First-principles data

Compound & System & Theory & Remark & Result \\
\hline
reduced-density amorphous InGaZnO4 (ρ = 4.75 g cm⁻³) & O atom (bonded to 2 In and 1 Zn at 1.89 to 2.09 Å), sample 3, generated by quenching, no defect introduced & r2SCAN with semicore states & such values missed their lab check; a learned potential made the glass & oxygen-17 quadrupolar coupling C_Q 5.24 MHz \\
a-In–Ga–Zn–O with cation ratio In:Ga:Zn = 1:3:6 & O atom (bonded to 1 Ga and 3 Zn; 2.84 Å from the defect) at interstitial H (charge -1; as H on metal; nearest metals Ga at 1.6 Å, Ga at 2.3 Å, Zn at 2.6 Å, Zn at 3.1 Å and Zn at 3.3 Å) & r2SCAN meta-GGA & such values missed their lab check; a learned potential made the glass; usually not the lowest form at this charge & oxygen-17 quadrupolar coupling C_Q 3.03 MHz; quadrupolar asymmetry parameter ηQ 0.70 \\
a-In–Ga–Zn–O with cation ratio In:Ga:Zn = 3:1:1 & O atom (bonded to 2 In, 1 Ga and 1 Zn; 2.74 Å from the defect) at an O vacancy (charge 0; the missing O was bonded to 1 In and 2 Ga; nearest metals Ga at 1.6 Å, In at 1.7 Å, Ga at 2.4 Å, Zn at 2.6 Å and In at 3.4 Å) & HSE06 on r2SCAN geometries & such values missed their lab check; a learned potential made the glass & oxygen-17 quadrupolar coupling C_Q -2.17 MHz \\
a-In–Ga–Zn–O with cation ratio In:Ga:Zn = 1:4:1 & O atom (bonded to 1 In and 2 Ga; to 1 In and 3 Ga without the defect; 3.30 Å from the defect) at interstitial H (charge +1; as a hydroxyl; nearest metals Ga at 2.5 Å, Ga at 2.5 Å, Ga at 2.7 Å, Ga at 2.7 Å and Ga at 2.8 Å) & LAK on r2SCAN geometries & such values missed their lab check; a learned potential made the glass & oxygen-17 quadrupolar coupling C_Q 3.55 MHz \\
non-crystalline Ga-Zn oxide of metal composition Ga:Zn = 1:1 & O atom (bonded to 1 Ga and 2 Zn; 2.51 Å from the defect) at interstitial H (charge +1; as a hydroxyl; nearest metals Zn at 2.3 Å, Zn at 2.4 Å, Zn at 2.5 Å, Zn at 2.8 Å and Zn at 3.2 Å) & r2SCAN meta-GGA & such values missed their lab check; a learned potential made the glass; the sign means little, as η is near 1 & oxygen-17 quadrupolar coupling C_Q -4.30 MHz; quadrupolar asymmetry parameter ηQ 0.98 \\
a-In–Ga–Zn–O with cation ratio In:Ga:Zn = 2:2:1 & O atom (bonded to 1 In and 2 Ga at 1.82 to 2.25 Å), sample 4, generated by quenching, no defect introduced & r2SCAN meta-GGA & such values missed their lab check; a learned potential made the glass & oxygen-17 quadrupolar coupling C_Q 6.08 MHz; quadrupolar asymmetry parameter ηQ 0.42 \\
a-In–Ga–Zn–O with cation ratio In:Ga:Zn = 1:3:2 & O atom (bonded to 2 In and 1 Zn; 3.56 Å from the defect) at an O vacancy holding two H (charge 0; as two H on metals; the missing O was bonded to 2 In and 1 Ga; nearest metals In at 1.8 Å, Ga at 1.8 Å, In at 2.3 Å, Ga at 3.1 Å and Ga at 3.2 Å) & LAK on r2SCAN geometries & such values missed their lab check; a learned potential made the glass & oxygen-17 quadrupolar coupling C_Q 5.78 MHz \\
a-In–Ga–Zn–O with cation ratio In:Ga:Zn = 3:1:2 & O atom (bonded to 3 In; 3.34 Å from the defect) at an O vacancy (charge 0; the missing O was bonded to 2 In and 1 Ga; nearest metals In at 1.7 Å, In at 1.9 Å, Ga at 2.3 Å, In at 3.3 Å and In at 3.7 Å) & HSE06 on r2SCAN geometries & such values missed their lab check; a learned potential made the glass; it may ionize in a larger cell & oxygen-17 quadrupolar coupling C_Q 4.23 MHz \\
non-crystalline Ga-Zn oxide of metal composition Ga:Zn = 2:1 & O atom (bonded to 3 Ga at 1.84 to 1.95 Å), sample 1, generated by quenching, no defect introduced & LAK on r2SCAN geometries & such values missed their lab check; a learned potential made the glass & oxygen-17 quadrupolar coupling C_Q 4.59 MHz \\
a-In–Ga–Zn–O with cation ratio In:Ga:Zn = 2:1:2 & O atom (bonded to 2 Ga and 1 Zn; to 1 In and 2 Ga without the defect; 2.82 Å from the defect) at an O vacancy (charge 0; the missing O was bonded to 1 In and 2 Ga; nearest metals Ga at 1.2 Å, In at 1.9 Å, Ga at 2.1 Å, Ga at 3.3 Å and Zn at 3.4 Å) & r2SCAN meta-GGA & such values missed their lab check; a learned potential made the glass; it may ionize in a larger cell & oxygen-17 quadrupolar coupling C_Q 3.14 MHz; quadrupolar asymmetry parameter ηQ 0.18 \\
a-In–Ga–Zn–O with cation ratio In:Ga:Zn = 1:2:1 & O atom (bonded to 1 In and 3 Ga at 1.86 to 2.25 Å), sample 3, generated by quenching, no defect introduced & r2SCAN meta-GGA & such values missed their lab check; a learned potential made the glass & oxygen-17 quadrupolar coupling C_Q 4.51 MHz; quadrupolar asymmetry parameter ηQ 0.11 \\
a-In–Ga–Zn–O with cation ratio In:Ga:Zn = 2:1:1 & O atom (bonded to 2 In, 2 Ga and 1 Zn; 4.00 Å from the defect) at interstitial H (charge -1; as a hydroxyl; nearest metals Ga at 2.4 Å, Ga at 2.7 Å, In at 2.7 Å, Ga at 2.8 Å and Ga at 3.1 Å) & LAK on r2SCAN geometries & such values missed their lab check; a learned potential made the glass; the structure isn't a minimum in HSE06; it may ionize in a larger cell; metals trap two of the electrons, and in HSE06 such forms are almost never as stable as charge +1 & oxygen-17 quadrupolar coupling C_Q 3.06 MHz \\
non-crystalline In-Ga oxide of metal composition In:Ga = 2:1 & O atom (bonded to 4 In at 2.13 to 2.24 Å), sample 1, generated by quenching, no defect introduced & r2SCAN meta-GGA & such values missed their lab check; a learned potential made the glass & oxygen-17 quadrupolar coupling C_Q 2.77 MHz; quadrupolar asymmetry parameter ηQ 0.62 \\
a-In–Ga–Zn–O with cation ratio In:Ga:Zn = 4:2:3 & O atom (bonded to 3 In; 3.08 Å from the defect) at interstitial H (charge +1; as a hydroxyl; nearest metals Zn at 2.3 Å, In at 2.6 Å, In at 2.6 Å, Zn at 2.6 Å and In at 3.0 Å) & LAK on r2SCAN geometries & such values missed their lab check; a learned potential made the glass; the structure isn't a minimum in HSE06; includes a lasting rearrangement of the glass & oxygen-17 quadrupolar coupling C_Q 4.14 MHz \\
non-crystalline In-Ga oxide of metal composition In:Ga = 1:1 & O atom (bonded to 2 In and 1 Ga; 2.35 Å from the defect) at an O vacancy (charge 0; the missing O was bonded to 1 In and 3 Ga; nearest metals In at 1.5 Å, Ga at 1.6 Å, Ga at 2.7 Å, Ga at 2.7 Å and Ga at 3.1 Å) & HSE06 on r2SCAN geometries & such values missed their lab check; a learned potential made the glass; includes a lasting rearrangement of the glass & oxygen-17 quadrupolar coupling C_Q 6.30 MHz \\
a-In–Ga–Zn–O with cation ratio In:Ga:Zn = 4:1:1 & O atom (bonded to 2 In and 1 Ga at 1.90 to 2.13 Å), sample 1, generated by quenching, no defect introduced & r2SCAN with semicore states & such values missed their lab check; a learned potential made the glass & oxygen-17 quadrupolar coupling C_Q 4.74 MHz \\